Calculated properties

The Li$_{\mathrm{Ga}}$–Fe$_{\mathrm{Ga}}$ complex in Ga1 N1 (charge +1, spin 3, about Cs symmetry, nucleus: N with 1 Fe at 1.84 Å, 2 Ga at 1.96 Å and 1 Li at 2.04 Å, 1.84 Å from the atom with the most spin) was studied in DD-PBE0 on HSE06 geometries (remark: may be spin-contaminated), where its isotropic part of the nitrogen-14 hyperfine tensor equals 2.05 MHz, its nitrogen-14 anisotropic hyperfine parameter (A∥ − a)/2 equals -2.96 MHz, its ¹⁴N nuclear quadrupole coupling constant equals 2.95 MHz and its Voronoi atomic spin population ρ equals -0.121 electrons.

a free-standing (001) slab of monoclinic (P21/c) ZrO$_{2}$ with 6 cation layers (2×1 cell, bare, doped with 1 Ba for Zr and 1 O vacancy per 54 Å² cell, dopants in the second cation layer) was studied in PBEsol on r2SCAN+rVV10 geometries (remark: the same calculation in r2SCAN+rVV10 missed its lab check; includes a lasting rearrangement of the host; the doped film is only metastable with the dopants in the middle), where its barium segregation energy from the film interior, negative if favorable equals -0.801 eV per Ba.

Within DFT-LDA, calcium-doped wurtzite ZnS (33.3% of cation sites) (stress-free, one quasi-random Zn32Ca16S48 cell, single domain) (remark: not checked against measurements) is found to have a piezoelectric coefficient e$_{33}$ of 0.99 C/m², a piezoelectric coefficient e$_{31}$ of -0.23 C/m², a piezoelectric coefficient e$_{15}$ of -0.25 C/m² and an e31,f piezoelectric coefficient of a substrate-clamped film of -0.63 C/m².

One impact of a neutral 25 eV Cl atom on bare Ru(0001) (incident along the normal, on a line that passes 0.77 Å from Ru at the top and 1.30 Å from Ru 2.0 Å below the top, slab at 0 K) was studied in r2SCAN molecular dynamics (remark: not checked against measurements; one trajectory, not a mean), where its number of substrate bonds left broken equals 0.00.

An O atom (bonded to C and Si; one of 2 alike) of intact adsorbed Si(OEt)4 on bare monoclinic HfO2(001) (coverage 0.95 per nm²) was studied in r2SCAN ΔSCF on r2SCAN+rVV10 geometries (remark: its lab check passed, but had no case like this; the surface is metastable, as it has a lower form; partly dissociated, with a bond stretched by over 18%; at best metastable, as a reacted form is lower), where its BE(O 1s) relative to E$_{vac}$ of the surface prior to adsorption (single-line experimental calibration) equals 537.66 eV, its XPS chemical shift of O 1s from the substrate component equals 1.62 eV, its initial-state contribution to the O 1s core-level shift relative to the substrate peak equals 0.30 eV and its O 1s XPS shift due to final-state effects, measured from the substrate's own peak equals 1.32 eV.

the gas-phase dissociative electron attachment e⁻ + ScCp2Br → ScCp2⁻ + Br was studied in r2SCAN-D4//ωB97X-D3(BJ) (remark: not checked against measurements; a ground state's spin is unsure), where its 0 K thermochemical threshold energy equals 4.21 eV.

Within r²SCAN, an O atom (bonded to 1 Ga and 3 Zn; 3.14 Å from the defect) at an O vacancy with one H 2.2 Å away (charge -1; as H on metal; the missing O was bonded to 1 Ga and 3 Zn; the metals nearest to the vacant site are Zn at 1.5 Å, Zn at 1.9 Å, Zn at 2.1 Å, Ga at 2.3 Å and Ga at 3.4 Å) in Ga-Zn-O in the amorphous phase (Ga:Zn at. ratio 1:1) (remark: such values missed their lab check; a learned potential made the glass; the structure isn't a minimum in HSE06; metals trap two of the electrons; the sign means little, as η is near 1) is found to have a C_Q (e²qQ/h) of ¹⁷O of 2.62 MHz and an asymmetry parameter of the nuclear quadrupole interaction of 0.97.

Within RPBE//rev-vdW-DF2, the reaction Zr(CH3O)(MeCp)(CH3)* → Zr(CH3O)(MeCp)* + CH3* on Si-terminated ZrSi2(021) (axes c < a < b) (remark: DFT didn't follow the whole path) is found to have an energy barrier for the surface reaction from the adsorbed initial state of 0.29 eV.

Ga on Si's site next to N on O's site in alpha-quartz SiO2 (P3221) (in its lowest form at each charge) was studied in DD-r2SCAN (remark: not checked against measurements), where its charge-state -1 relaxation volume, Fermi level pinned to the valence band edge equals 12.9 Å^3 and its relaxation volume in charge state -1 with the Fermi level at the conduction band minimum equals -7.8 Å^3.

Within TASK on r2SCAN geometries, the P-4m2 phase of InAlP$_{2}$ with zinc substituted for 6.25% of its aluminum atoms (6.8×10²⁰ dopants per cm³) (ordered alloy, periodic array of neutral dopants, at the undoped r2SCAN lattice, no spin-orbit coupling) (remark: the same calculation in HSE06 missed its lab check; the band edge that is followed isn't the host's outermost in this method) is found to have a calculated E$_{g}$(doped) − E$_{g}$(undoped), taken between host-like band edges of -0.020 eV.

Within RPBE//rev-vdW-DF2, the reaction SiH3Cl* → SiH3* + Cl* on Si-terminated CoSi2(111) precovered with 9.9 Cl per nm² (1.12 nm² cell) (remark: the layer has a lower arrangement that the search missed; the saddle has no imaginary mode on a rigid slab; the layer rearranges into a higher form than its reference, and a lower one may exist; may include a further rebuilding of the surface; DFT didn't follow the whole path; it binds differently on the clean surface) is found to have a TS energy shift, covered minus clean surface, gas-referenced of 4.18 eV.

A surface Al atom (bonded to 7 Al, and to N of the adsorbate; level with the adsorbate-free surface's top heavy atom) beside the adsorbed product of the step N2H4 → NHNH2* + H* (N2H4 dissociates at a bond to H) on bare (111)-oriented aluminum surface (coverage 0.91 per nm²) was studied in r2SCAN+rVV10 (remark: the product may have lower forms), where its Al-Al bond length (min) equals 2.68 Å, its largest bond length d(Al–Al) equals 2.92 Å and its substrate–adsorbate bond distance d(Al–N) equals 2.05 Å.

An O atom (bonded to 4 Zn; 2.57 Å from the defect) at an O vacancy holding two H (charge +2; as one H on metal and a hydroxyl; the missing O was bonded to 4 Zn; nearest metals Zn at 1.9 Å, Zn at 1.9 Å, Zn at 2.3 Å, Zn at 2.9 Å and Zn at 3.1 Å) in Ga-Zn-O in the amorphous phase (Ga:Zn at. ratio 1:5) was studied in r²SCAN (remark: not checked against measurements; a learned potential made the glass; without the cell's charged background, about 0.2 eV higher per unit of positive charge; with the core hole its sign may differ), where its initial-state ΔBE(O 1s) vs. the O mean in the defect-free film equals -0.04 eV and its initial-state O 1s core-level shift (CLS) from the same atom's binding energy in the pristine structure equals 0.07 eV.

Within r²SCAN, the V$_{\mathrm{As}}$–Be$_{\mathrm{Al}}$ complex in Al1 As1 (charge -1, Cs symmetry) is found to have an average Be–As bond length (3 bonds of the defect Be, 64-site supercell, single k-point) of 2.224 Å and a net spin magnetic moment of 1 Bohr magnetons.

Within r2SCAN-D4//ωB97X-D3(BJ) (ωB97X-V for some structures), the reactant complex of the gas-phase ligand exchange Ni(tmeda)Cl2 + SiH2I2 → Ni(tmeda)ClI + SiH2ClI (triplet; tmeda: tetramethylethylenediamine) (remark: not checked against measurements) is found to have a H(298 K) − ΣH(free reactants, 298 K) of -26.9 kJ/mol.

the reactant adduct in the vapor-phase protolysis step RhF$_{5}$I + HI → RhF$_{4}$I$_{2}$ + HF (doublet) was studied in PW6B95-D3(BJ)//ωB97X-D3(BJ) (remark: not checked against measurements; spin-contaminated; a ground state's spin is unsure), where its H(298 K) − ΣH(free reactants, 298 K) equals -71.1 kJ/mol.

Within r²SCAN, an O atom (bonded to 3 In and 1 Ga; 3.21 Å from the defect) at an O vacancy (charge 0; the missing O was bonded to 4 In; nearest metals In at 1.8 Å, In at 2.1 Å, In at 2.4 Å, In at 2.6 Å and In at 3.8 Å) in amorphous InGaZnO_x (In/Ga/Zn molar ratio 3/1/1) (remark: such values missed their lab check; a learned potential made the glass; the sign means little, as η is near 1) is found to have a C_Q (e²qQ/h) of ¹⁷O of -1.66 MHz and an asymmetry parameter of the nuclear quadrupole interaction of 0.99.

Within r²SCAN, a Ga atom (bonded to 6 O; 3.48 Å from the defect) at an O vacancy (charge 0; the missing O was bonded to 3 Ga; nearest metals Ga at 1.5 Å, Ga at 1.6 Å, Ga at 2.1 Å, Ga at 3.2 Å and Ga at 3.4 Å) in amorphous Ga$_{2}$O$_{3}$ (remark: such values missed their lab check; a learned potential made the glass) is found to have a gallium-71 quadrupolar coupling C_Q of -13.5 MHz and an asymmetry parameter of the nuclear quadrupole interaction of 0.67.

Hf(NH)F2* → Hf(HF)NF* on Hf/N-terminated HfN(100) was studied in RPBE//rev-vdW-DF2 (remark: probably too high; no saddle, and the path may rise further; the top lies below the separated reactants or products), where its maximum energy along the proposed reaction path, relative to the adsorbed reactant equals 2.66 eV.

Within harmonic transition-state theory on r2SCAN+rVV10//rev-vdW-DF2, the O-transfer step from adsorbed IrO$_{3}$ to the Ir(100) surface, IrO$_{3}$* → IrO$_{2}$* + O* (remark: the same calculation in rev-vdW-DF2 missed its lab check on barriers; no saddle, as the path falls straight to the products) is found to have a log10(k$_{1}$/s⁻¹), forward step, T = 200 °C of 12.3, a log10(k$_{1}$/s⁻¹), forward step, T = 300 °C of 12.4, a log10(k$_{1}$/s⁻¹), forward step, T = 400 °C of 12.4 and a base-10 logarithm of the per-site reverse rate constant in s⁻¹ at 300 °C and unit coverages of 2.4.

interstitially incorporated Mo in amorphous Ge$_{2}$As$_{3}$Se$_{5}$ (mean over cells' lowest sites) was studied in PBEsol on r2SCAN geometries (remark: not checked against measurements; a learned potential made the glass; the guest binds to a flaw of the glass in some cells; this method may prefer other sites; charge or spin leaves the guest in some cells; inside a band), where its (3+/4+) charge transition level above the VBM equals -0.78 eV.

Within RPBE//rev-vdW-DF2, a cyclopentadienylrhodium (RhCp) adlayer on Rh(100) (1.82 nm² cell) (remark: not checked against measurements; at best metastable in rev-vdW-DF2; lies above a mixture of thinner and denser layers in rev-vdW-DF2) is found to have a mean formation energy per adsorbate at 5.0 per nm², against Rh(s), CH$_{4}$(g) and H$_{2}$(g) of 7.11 eV.

the gas-phase ion-pair dissociation e⁻ + WCl$_{5}$(NH$_{2}$) → WCl$_{4}$(NH$_{2}$)⁺ + Cl⁻ + e⁻ was studied in CCSD(T)//ωB97X-D3(BJ) (remark: not checked against measurements; some of this molecule's thresholds have a large triples correction), where its 0 K thermochemical threshold energy equals 6.74 eV.

The reaction H(g) + CH3* → CH4(g) (abstraction by a radical) at a surface Si atom on otherwise H-passivated 3C-SiC(001)-2×1 (a neighbouring Si bears H, 1.52 nm² cell) was studied in r2SCAN+rVV10 (remark: not checked against measurements), where its energy of the separated products relative to the separated reactants equals -1.27 eV, its energy of reaction from isolated reactants to adsorbed products, before any product desorbs equals -1.37 eV and its energy needed to release the adsorbed product into the gas phase equals 0.10 eV.

an O vacancy–N complex in the interface region of Al$_{2}$O$_{3}$ on the Ga-terminated (001) surface of GaAs (0.1 Å into the amorphous Al2O3 from interface 1, the upper cation-terminated (001) face of GaAs against Al2O3) was studied in HSE (remark: one site in one model; this method missed its lab check), where its isotropic hyperfine coupling constant A$_{iso}$ of the 14N nucleus with the most spin density, charge state 0 equals 30.2 MHz.

rock-salt (B1) MgO in which 2 Mg are replaced by Ge and 2 Mg are removed, per 16 formula units (lowest arrangement found, stress-free, space group P4mm) was studied in r2SCAN+rVV10 (remark: not checked against measurements), where its VBM O fraction equals 0.97, its normalised weight w_O at the conduction band edge equals 0.48, its normalised weight w_Ge at the conduction band edge equals 0.43 and its normalised weight w_Mg at the conduction band edge equals 0.10.

Li on Ga's site in Ga3AlP4 (P-43m) (an ordered alloy) was studied in HSE (remark: may be too deep), where its E$_{ZPL}$ (electron capture, initial charge -1) equals 1.61 eV, its d$_{FC}$ (electron capture, initial charge state -1) equals 0.37 eV, its mean phonon energy ħω for electron capture at q = -1 equals 35 meV, its lower bound on the Huang–Rhys factor S for electron capture in charge state -1 equals 10.8, its classical ΔE$_{b}$ for nonradiative electron capture at charge -1 equals 1.04 eV and its peak emission energy E$_{em}$ for electron capture at charge -1 (if radiative) equals 1.24 eV.

Within rev-vdW-DF2, the band of the rock of GeH2 bonded to Ge (mixed with the wag of H bonded to Ge and Si; rock of GeH2 bonded to two Ge; one mode per cell) at the reacting site after the step Ge2H6(g) → Ge2H5* + H* (at the two atoms of one dimer (bare Si and bare Ge)) on clean Si(001)-2×1 (2.4 nm² cell) (remark: not checked against measurements; the product may have lower forms) is found to have an infrared band strength per cell for out-of-plane polarisation of 0.1 km/mol.

Cu(dmap)2 adsorbed on Al-terminated θ-CuAl2(001) precovered with 2.7 C2H5 per nm² (1.83 nm² cell, dmap: 1-dimethylamino-2-propoxide) was studied in optB88-vdW//rev-vdW-DF2 (remark: the same calculation in rev-vdW-DF2 missed its lab check on clean surfaces; the surface itself rearranges; an adsorbed state may be short-lived; a bond is so stretched that an adsorbate may be little more than its pieces), where its E$_{ads}$ − E$_{ads}$(clean surface), positive if weaker equals -0.10 eV.

A vanadium substitutional on In in bixbyite In$_{2}$O$_{3}$ (Ia-3, cubic) (charge +1, spin 1/2, on the In site with 6 O at a mean 2.19 Å, about C2 symmetry, nucleus: O with 1 V at 1.92 Å and 3 In at 2.26 to 2.31 Å, 1.92 Å from the atom with the most spin, mean of 2 alike) was studied in PBEsol on HSE06 geometries, where its a$_{iso}$(¹⁷O) equals -2.57 MHz, its uniaxial hyperfine constant b of the oxygen-17 nucleus (A∥ = a + 2b) equals -3.90 MHz, its C$_{Q}$(¹⁷O) equals 2.15 MHz and its Voronoi atomic spin population ρ equals 0.012 electrons.

the gas-phase reaction Mo(cyclo[CH2CHCHCHCHCHCH])(CO)2 + Si(CH3)(OSiH3)3 → Mo(cyclo[CH2CHCHCHCHCHCH])(Si(OSiH3)3)(CH3)(CO)2 (second reactant: a molecular model of a methyl; surface modeled: a low-k organosilicate) was studied in ωB97M-V//ωB97X-D3(BJ), where its Eckart tunneling correction factor for the highest transition state at 100 °C equals 1, its Eckart tunneling correction factor for the highest transition state at 200 °C equals 1, its Eckart tunneling correction factor for the highest transition state at 300 °C equals 1 and its Eckart tunneling correction factor for the highest transition state at 400 °C equals 1.

Within RPBE//rev-vdW-DF2, the reaction HCl* → Cl* + H* on Si-terminated MnP-type RhSi(011) (axes b < a < c) precovered with 8.8 Cl per nm² (1.58 nm² cell) (remark: the saddle has no imaginary mode on a rigid slab; any barrier to entering the layer is left out) is found to have an apparent activation barrier, referenced to the gas-phase reactant of 1.20 eV.